Formula & Space group & Case & Theory & Remark & Result \\
\hline
YCoAl5 & P4/mmm & Fe substituting for Co, 25% Fe & DFT (LDA) & - & D(E) averaged from about 0.4 eV below to about 0.4 eV above E$_{F}$ 0.329 states/eV per atom \\
La$_{3}$CoAl$_{3}$Sn$_{2}$ & P31m, No. 157 & neutral antisite cobalt on the lanthanum sublattice (CoLa), 27-atom supercell, referenced to the pure elements & DFT (r2SCAN) & doubtful & formation enthalpy 3.11 eV \\
Fe8Pt6CoPd & P-1 & - & PET-OMat-S (machine-learned potential) & - & bulk modulus B 176 GPa \\
Cu3AgGe2S6 & P1 & - & hybrid DFT (HSE06) & - & energy of mixing ΔE$_{mix}$ (reference states: Cu$_{2}$GeS$_{3}$ and Ag$_{2}$GeS$_{3}$, both in space group Cc) 10.10 meV atom⁻¹ \\
Cd$_{3}$HgS$_{3}$Se & Cm, No. 8 & - & hybrid DFT (HSE06) & - & volume per atom 26.5 Å³/atom \\
YTaN$_{2}$(10$\bar{1}$0) slab & R$\bar{3}$m, No. 166 & film 3.7 angstroms in thickness & BLYP & - & E$_{vac}$ − E$_{F}$ 2.29 eV \\
Mg$_{3}$NbCo$_{8}$ & P3m1, No. 156 & neutral magnesium vacancy (VMg) (next to 12 Co and 4 Mg), 36-atom host supercell & DFT (PBEsol) & - & D(E) averaged from about 0.4 eV below to about 0.4 eV above E$_{F}$ 1.188 states/eV per atom; electron spin polarization in an energy window around E$_{F}$ -40.57 %; highest spin magnetic moment among all atomic sites 1.379 Bohr magnetons \\
Ge$_{5}$SnSiC & Cm, No. 8 & - & DFT (PBEsol) & - & D(E) averaged from about 0.4 eV below to about 0.4 eV above E$_{F}$ 0.179 states/eV per atom; energy of mixing ΔE$_{mix}$ (reference states: Ge$_{5}$Si$_{2}$C and Ge$_{5}$Sn$_{2}$C, both in space group Cmm2) 12.43 meV atom⁻¹ \\
In$_{4}$SiGeS$_{10}$ & P1, No. 1 & - & PET-OMat-S (machine-learned potential) & - & volume per atom 29.3 Å³/atom \\
IrBi3O7 & Cmcm & S substituting for O (site 2 of 4), 1 in 28 & DFT (r2SCAN) & - & ΔE$_{sub}$ 1.99 eV \\
Nb3WMo2Co7 & R3m & Ag substituting for Mo (8-fold site), 1 in 8 & DFT (PBEsol) & - & ΔE$_{sub}$ 2.09 eV \\
HgZn$_{2}$Te$_{3}$(100) slab & I$\bar{4}$m2, No. 119 & film 4.4 angstroms in thickness & hybrid DFT (HSE06) & - & surface energy 0.17 J m⁻² \\